First-principles data

Within r²SCAN molecular dynamics, the recoil ejection of ZnF from the surface of OH-terminated a-InGaZnO₄, reconstructed, then dosed with HF at 3.4 nm⁻² (whole-group outward normal kick of ZnF (shared ligands counted), surface bonds 3 Zn-O + 1 F-Zn, Zn depth 1.29 Å below the highest atom, 1.16 nm² cell at 0 K) (remark: not checked against measurements; a learned potential made the glass) is found to have an estimated final outward KE of escaped ZnF(OH) following a recoil of 10.21 eV of 1.18 eV and an estimated final outward KE of escaped ZnF(OH) following a recoil of 11.22 eV of 1.80 eV.